Calculated properties

Within r2SCAN, a (10-12)-oriented surface of Mn3Co2Ni (space group No. 164) is found to have a surface energy of 2.34 J/m2.